non-crystalline Al40.2Y3O40.9N15.9 by r²SCAN (remark: a learned potential made the glass) → static dielectric constant 9.68